Computed values

With DFT (r2SCAN), we obtain for CdSnPb₂Se₄ (Pm) (in the Pb₂SnZnSe₄ lattice) a lowest optical phonon at the zone centre (negative if imaginary) of 19.38 cm⁻¹, a mean electronic relative permittivity of 8.758 and a long-wavelength refractive index (mean over directions) of 2.959.
With r²SCAN+D3(BJ)-ATM, we obtain for BiSrBaSbO₆ (Cm) a lowest optical phonon at the zone centre (negative if imaginary) of 36.63 cm⁻¹, a mean electronic relative permittivity of 4.760 and a long-wavelength refractive index (mean over directions) of 2.182.
Calculations on molybdenum mononitride (P6₃/mmc) (+1% [0001] uniaxial strain) with HSE12s yield a lowest optical phonon at the zone centre (negative if imaginary) of 124.5 cm⁻¹.
Calculations on IrHf₂ (I4/mcm) with PET-MAD-S 1.6 (machine-learned potential) yield a lowest optical phonon at the zone centre (negative if imaginary) of 64.90 cm⁻¹.
With PET-MAD-S 1.6 (machine-learned potential), we obtain for BaSr2Ca3 (P4/mmm) a lowest optical phonon at the zone centre (negative if imaginary) of 50.12 cm⁻¹.
Calculations on InAl3Se4 (P63mc) (at 3 GPa) with r²SCAN+D3(BJ) yield a lowest optical phonon at the zone centre (negative if imaginary) of 18.28 cm⁻¹.
Calculations on wurtzite-stannite Cu₂MgSiS₄ (-3.6% isotropic strain within the (010) plane) with DFT-PBEsol yield a lowest optical phonon at the zone centre (negative if imaginary) of 50.40 cm⁻¹, a mean electronic relative permittivity of 7.032 and a long-wavelength refractive index (mean over directions) of 2.652.
Calculations on GaAgSTe (I2₁2₁2₁) with MACE-MPA-0 (machine-learned potential) yield a lowest optical phonon at the zone centre (negative if imaginary) of 23.32 cm⁻¹.
With PET-MAD-S 1.6 (machine-learned potential), we obtain for Pb₃Sn₂S₃Se₂ (R3̄m) a lowest optical phonon at the zone centre (negative if imaginary) of 23.56 cm⁻¹.
With DFT (r2SCAN), we obtain for TaAg₃Se₂Te₂ (Cmm2) a lowest optical phonon at the zone centre (negative if imaginary) of 34.64 cm⁻¹, a mean lattice thermal conductivity at 300 K of 1.891 W/(m K) and a mean lattice thermal conductivity at 300 K with a single isotope of each element of 1.898 W/(m K).
Calculations on 1T-platinum ditelluride (+1% strain along the [112̄0] axis, no transverse cell relaxation) with DFT-PBEsol yield a lowest optical phonon at the zone centre (negative if imaginary) of 102.1 cm⁻¹.
With DFT (r2SCAN), we obtain for ZnAuZr₂ (P4/mmm) a lowest optical phonon at the zone centre (negative if imaginary) of 84.09 cm⁻¹.
Calculations on Cu₂GeS₂Se (Imm2) (+0.5% isotropic strain within the (001) plane) with DFT (r2SCAN) yield a lowest optical phonon at the zone centre (negative if imaginary) of 68.12 cm⁻¹.
With DFT (r2SCAN), we obtain for Ni₃MnS₄ (P4̄3m) (-2.25% isotropic strain within the (110) plane) a lowest optical phonon at the zone centre (negative if imaginary) of 121.9 cm⁻¹.
With MACE-MPA-0 (machine-learned potential), we obtain for RhIrMo₂ (P4/mmm) (+0.8% isotropic strain within the (001) plane) a lowest optical phonon at the zone centre (negative if imaginary) of 89.18 cm⁻¹.
With HSE06+D3, we obtain for 1T-HfSe2 (P-3m1) (-1.6% uniaxial strain along [1-100]) a lowest optical phonon at the zone centre (negative if imaginary) of 104.5 cm⁻¹.
With DFT (r2SCAN), we obtain for K₂CsCl₃ (P3̄m1) a lowest optical phonon at the zone centre (negative if imaginary) of 54.65 cm⁻¹, a mean electronic relative permittivity of 2.299, a long-wavelength refractive index (mean over directions) of 1.516 and a birefringence (extraordinary less ordinary index) of 0.005.
Calculations on Ga5NP3As (R3m) with MACE-MPA-0 (machine-learned potential) yield a lowest optical phonon at the zone centre (negative if imaginary) of 48.27 cm⁻¹.
With rVV10, we obtain for GeSe (R-3m) (+1.2% shear strain between [1-100] and [11-20]) a lowest optical phonon at the zone centre (negative if imaginary) of 52.05 cm⁻¹.
Calculations on CF₅NS₂ (P1̄) (at a pressure of 2 GPa) with HSE06+D3(BJ) yield a lowest optical phonon at the zone centre (negative if imaginary) of 44.79 cm⁻¹.
With DFT (r2SCAN), we obtain for Ti₄Sr₃BaO₁₂ (P4/mmm) a lowest optical phonon at the zone centre (negative if imaginary) of -135.4 cm⁻¹, a mean electronic relative permittivity of 5.741, a long-wavelength refractive index (mean over directions) of 2.396 and a birefringence (extraordinary less ordinary index) of 0.002.
With DFT-PBEsol, we obtain for Al₉Nb₂Ti (Fmmm) (at a pressure of 2.5 GPa) a lowest optical phonon at the zone centre (negative if imaginary) of 129.4 cm⁻¹.
Calculations on FeSr₂O₂F₂ (I4/mmm) (-3.6% strain along the [110] axis, no transverse cell relaxation) with PET-OMat-S (machine-learned potential) yield a lowest optical phonon at the zone centre (negative if imaginary) of 114.7 cm⁻¹.
Calculations on Zr₄STe₇ (P3m1) with r²SCAN+rVV10 yield a lowest optical phonon at the zone centre (negative if imaginary) of 11.95 cm⁻¹.